## NiCoSi4 (R-3m, #166), (10-10) biaxial strain, ε = -1%
CHGNet 0.3.0 (machine-learned potential) results
energy relative to the unstrained structure: 0.843 meV/atom
average in-plane normal stress (+ tensile, − compressive): -0.525 GPa

## MgB2C2 (P-3m1)
HSE06@PBE results
computed minimum direct energy gap: 3.811 eV

## Bi2SSeTe, two-dimensional crystal
HSE03 results
computed electronic band gap: 1.58 eV

## NbWMo (P3m1), at 6 GPa
DFT (r2SCAN) results
a-axis lattice constant: 4.492 Å
unit-cell edge length c: 2.757 Å
density: 12.85 g/cm³
mean NN distance: 2.744 Å
minimum first-shell distance around Mo: 2.742 Å
maximum first-shell Mo–neighbour separation r_max: 2.757 Å

## TaLi2AsO6 (R-3, #148)
DFT-LDA results
directionally averaged hole effective mass (harmonic mean): 2.496 m0

## ordered Sn0.5Ge0.25Si0.25O2 (Cmm2, #35)
SevenNet-l3i5 (machine-learned potential) results
formation energy: -1.80 eV per atom

## Al4LuNa (Pm, #6)
PET-MAD-S 1.6 (machine-learned potential) results
remark: doubtful: it relaxed to a cell whose proportions differ from the given one's by over 8%; without LO-TO splitting
highest-frequency Γ mode without LO–TO splitting: 311 1/cm

## PtSnS2Se2 (P3m1, #156), shear strain of +3.38% between the [11-20] and [0001] directions
LAK results
remark: doubtful
computed minimum direct energy gap: 1.646 eV

## ordered Ge0.5Sn0.5O (P4/nmm, #129)
DFT-LDA results
average volume per atom: 14.9 Å³ per atom

## PbSb2O6-type CaSb2O6 (P-31m), +0.8% biaxial strain in the (10-10) plane
DFT (r2SCAN) results
computed minimum direct energy gap: 3.704 eV

## Cu2La (P6/mmm, #191)
DFT (PBEsol) results
remark: without LO-TO splitting
highest-frequency Γ mode without LO–TO splitting: 194 1/cm

## NbMoS4 (Cmmm, #65)
SCAN results
near-Fermi-level density of states (DOS, window half-width ≈ 0.2 eV): 0.648 states/eV per atom